r2SCAN+rVV10 predicts that a neutral Mo-on-Co antisite (next to 10 Co and 2 Mo) in Co<sub>8</sub>Mo (#139) (in the cobalt-rich limit, using a cell of 27 atoms) (remark: doubtful: it includes the strain energy of another functional's geometry) has a defect formation enthalpy ΔH<sub>f</sub> of -0.74 eV. DFT-r2SCAN gives the (11-20) zinc(II) selenide surface (#160) (8.0 Å thick film) a valence band maximum below the vacuum level of 6.10 eV. In experiments on ZnSe (F-43m), the ionisation energy is 6.76 eV. PET-OMat-S+D3(BJ) (machine-learned potential) gives Sc6AlN7 (Immm) a heat of formation of -1.99 eV/atom. HSEsol predicts that the (100) surface of CsVSe2 (C2/c) (10.5 Å film) has a magnetic moment of 0.50 μB per atom. DFT-r2SCAN predicts that a neutral vacant Ti site in Sn<sub>2</sub>Ti<sub>6</sub>O (#164) (27-atom supercell) has a D(E) averaged from about 0.4 eV below to about 0.4 eV above E<sub>F</sub> of 0.925 states/eV per atom. DFT-HSE06 gives Cr<sub>2</sub>VScO<sub>6</sub> (#146) a calculated largest E<sub>g</sub> near the Fermi energy of 2.912 eV, a calculated electronic gap between occupied and empty levels of 2.912 eV and a highest spin moment of any atom of 2.598 μB. DFT-PBEsol predicts that WNb<sub>3</sub> (#166) has a frequency of the lowest Γ-point optical mode (negative values denote imaginary frequencies) of 143.1 cm-1. vdW-DF-cx gives a neutral vacant Ba site (4-fold site) in Ba<sub>5</sub>SbP<sub>2</sub> (#69) (32-atom supercell) a D(E) averaged from about 0.4 eV below to about 0.4 eV above E<sub>F</sub> of 0.351 states/eV per atom. DFT-PBEsol gives the (110) Bi<sub>2</sub>RbBr<sub>7</sub> surface (#2) (12.7 Å thick film) a valence band maximum below the vacuum level of 5.71 eV. DFT-r2SCAN predicts that HfGe<sub>6</sub>C<sub>7</sub> (#44) has a harmonic mean of the directional hole effective masses of 0.433 m0. rev-vdW-DF2 gives a sheet of 2H-cadmium(II) iodide (#164) (number of layers: 1) an electron affinity of 4.12 eV. DFT-r2SCAN predicts that TiHf<sub>5</sub>N<sub>5</sub> (#12) has a D(E) averaged from about 0.4 eV below to about 0.4 eV above E<sub>F</sub> of 0.384 states/eV per atom. AM05 predicts that Ni<sub>4</sub>Pt<sub>3</sub>Co<sub>2</sub>Mn<sub>3</sub> (#99) (remark: doubtful: it includes the strain energy of another functional's geometry) has a heat of formation of -0.06 eV/atom. PET-OMAD-S+D3(BJ) (machine-learned potential) gives BaSrSI2 (P1) a cell volume per atom of 36.2 A^3/atom. DFT-r2SCAN predicts that Au on the Pd site in Al<sub>3</sub>Pd<sub>2</sub>IrY<sub>3</sub> (#157) (1 out of 6) has a substitutional energy of 0.07 eV. DFT-r2SCAN gives a neutral F vacancy in CdOsF6 (R-3) (32-atom cell, from the pure elements) (remark: doubtful: the cells may differ in a second way, such as a distortion that only some of them made, so their differences needn't come from the stated change) a defect formation enthalpy ΔH<sub>f</sub> of 3.68 eV. rVV10 predicts that a neutral vacant W site (next to 4 S and 2 Se) in WSSe (#51) (24-atom cell, μ<sub>i</sub> = μ<sub>i</sub>(pure element)) has a defect formation enthalpy ΔH<sub>f</sub> of 4.89 eV. WC gives neutral H at an interstitial site in ordered In<sub>0.2</sub>Ga<sub>0.8</sub>N (#44) (30-atom supercell) a calculated largest E<sub>g</sub> near the Fermi energy of 0.939 eV and a calculated electronic gap between occupied and empty levels of 0.000 eV. In experiments on In0.2Ga0.8N (alloy, P63mc), the band gap is 2.4 eV (film, 298 K, n-type, corrected for Fermi energy using interpolated electron mass, resonant Raman scattering). r2SCAN+SOC gives a neutral native Pd interstitial in Pd<sub>9</sub>Ca<sub>2</sub>Sb<sub>4</sub> (#164) (45-atom cell, μ<sub>i</sub> = μ<sub>i</sub>(pure element)) (remark: doubtful: it includes the strain energy of another functional's geometry) a defect formation enthalpy ΔH<sub>f</sub> of -0.33 eV. DFT-HSE06 gives S substituting for Se in ScSe (P-6m2) (1 in 18) a D(E) averaged from about 0.4 eV below to about 0.4 eV above E<sub>F</sub> of 0.873 states/eV per atom. DFT-PBEsol gives AgLiSrO<sub>2</sub> (#115) a cell volume per atom of 15.0 A^3/atom. DFT-r2SCAN gives InHg<sub>2</sub>RbTe<sub>4</sub> (#23) a calculated direct gap E<sub>g</sub>,dir of 1.738 eV. DFT-r2SCAN gives the (11-20) surface of Y2ZnGa3 (P3m1) (8.7 Å film) an E<sub>surf</sub> of 1.31 J/m2. DFT-PBEsol gives Sn<sub>2</sub>BaO<sub>3</sub> (#74) a heat of formation of -1.84 eV/atom.